Calculated properties

r²SCAN+rVV10 predicts that gallium(III) telluride in I41md (at a temperature of 600 K) has an a-axis lattice thermal conductivity of a single 100 nm grain of 0.54 W/m·K, a b-axis lattice thermal conductivity of a single 100 nm grain of 0.54 W/m·K and an intragranular κ_lat along the c axis (grain size 100 nm) of 0.41 W/m·K.

r²SCAN predicts that Gd3MgAlS7 in P63 (at 300 K) has an a-axis lattice thermal conductivity of a single 100 nm grain of 1.0 W/m·K, a b-axis lattice thermal conductivity of a single 100 nm grain of 1.0 W/m·K and an intragranular κ_lat along the c axis (grain size 100 nm) of 1.9 W/m·K.

r²SCAN gives Mg2GaSbN4 in Pmn21 (at 300 K) an a-axis lattice thermal conductivity of a single 100 nm grain of 28 W/m·K, a b-axis lattice thermal conductivity of a single 100 nm grain of 12 W/m·K and an intragranular κ_lat along the c axis (grain size 100 nm) of 20 W/m·K.

r²SCAN gives ZrGe2O6 in P-31m (at a temperature of 600 K) an a-axis lattice thermal conductivity of a single 100 nm grain of 6.4 W/m·K, a b-axis lattice thermal conductivity of a single 100 nm grain of 6.4 W/m·K and an intragranular κ_lat along the c axis (grain size 100 nm) of 5.6 W/m·K.

r²SCAN+U gives FeSbO2F2 in C2/c (at 600 K) an a-axis lattice thermal conductivity of a single 100 nm grain of 3.4 W/m·K, a b-axis lattice thermal conductivity of a single 100 nm grain of 1.9 W/m·K and an intragranular κ_lat along the c axis (grain size 100 nm) of 2.8 W/m·K.

r²SCAN gives Ba3Mo2O9 in R-3c (at 300 K) an a-axis lattice thermal conductivity of a single 100 nm grain of 1.0 W/m·K, a b-axis lattice thermal conductivity of a single 100 nm grain of 1.0 W/m·K and an intragranular κ_lat along the c axis (grain size 100 nm) of 1.3 W/m·K.

r²SCAN+rVV10 predicts that Ba2YSe3 (barium yttrium selenide) in C2/m (at a temperature of 600 K) (remark: metallic, and in good metals electrons carry most of the heat; the lattice part leaves out scattering by electrons, so may be too high) has an a-axis lattice thermal conductivity of a single 100 nm grain of 2.2 W/m·K, a b-axis lattice thermal conductivity of a single 100 nm grain of 2.0 W/m·K and an intragranular κ_lat along the c axis (grain size 100 nm) of 2.1 W/m·K.

r²SCAN+U gives BaMgVF6 (barium magnesium vanadium fluoride) in P-31c (at a temperature of 300 K) an a-axis lattice thermal conductivity of a single 100 nm grain of 1.8 W/m·K, a b-axis lattice thermal conductivity of a single 100 nm grain of 1.8 W/m·K and an intragranular κ_lat along the c axis (grain size 100 nm) of 1.5 W/m·K.

r²SCAN gives CaWO4 in P2/c (at 600 K) an a-axis lattice thermal conductivity of a single 100 nm grain of 1.8 W/m·K, a b-axis lattice thermal conductivity of a single 100 nm grain of 1.2 W/m·K and an intragranular κ_lat along the c axis (grain size 100 nm) of 2.2 W/m·K.

r²SCAN gives zinc silicate in I-42m (at a temperature of 600 K) an a-axis lattice thermal conductivity of a single 100 nm grain of 4.7 W/m·K, a b-axis lattice thermal conductivity of a single 100 nm grain of 4.7 W/m·K and an intragranular κ_lat along the c axis (grain size 100 nm) of 6.1 W/m·K.

r²SCAN predicts that BaMg2Hf2O7 (barium magnesium hafnium oxide) in I4/mmm (at a temperature of 300 K) has an a-axis lattice thermal conductivity of a single 100 nm grain of 4.0 W/m·K, a b-axis lattice thermal conductivity of a single 100 nm grain of 4.0 W/m·K and an intragranular κ_lat along the c axis (grain size 100 nm) of 1.4 W/m·K.

r²SCAN+rVV10 gives Sr2CuCl6 (strontium copper chloride) in P21/c (at a temperature of 300 K) an a-axis lattice thermal conductivity of a single 100 nm grain of 0.82 W/m·K, a b-axis lattice thermal conductivity of a single 100 nm grain of 0.79 W/m·K and an intragranular κ_lat along the c axis (grain size 100 nm) of 0.84 W/m·K.

r²SCAN predicts that AgAlS2 in Pna21 (at 300 K) has an a-axis lattice thermal conductivity of a single 100 nm grain of 0.78 W/m·K, a b-axis lattice thermal conductivity of a single 100 nm grain of 0.76 W/m·K and an intragranular κ_lat along the c axis (grain size 100 nm) of 0.84 W/m·K.

r²SCAN gives YSc3(BO3)4 in P-1 (at 300 K) an a-axis lattice thermal conductivity of a single 100 nm grain of 5.9 W/m·K, a b-axis lattice thermal conductivity of a single 100 nm grain of 5.1 W/m·K and an intragranular κ_lat along the c axis (grain size 100 nm) of 5.2 W/m·K.

r²SCAN gives kesterite Ag2ZnSiSe4 (at a temperature of 300 K) an a-axis lattice thermal conductivity of a single 100 nm grain of 0.55 W/m·K, a b-axis lattice thermal conductivity of a single 100 nm grain of 0.55 W/m·K and an intragranular κ_lat along the c axis (grain size 100 nm) of 0.42 W/m·K.

r²SCAN gives ErMoO4F in P21/c (at 600 K) an a-axis lattice thermal conductivity of a single 100 nm grain of 1.4 W/m·K, a b-axis lattice thermal conductivity of a single 100 nm grain of 1.3 W/m·K and an intragranular κ_lat along the c axis (grain size 100 nm) of 1.5 W/m·K.